DFT results

- SnSe2O6 [No. 14], nitrogen substituting for oxygen (site 2 of 3), N doping level: 8.33%: HSE06@PBE (remark: doubtful) calculated largest gap near E_F 2.564 eV
- In2Al2N3P [Cm], (010) surface, 3.5 Å film: HSE06 hybrid DFT calculated VBM–CBM gap 3.0 eV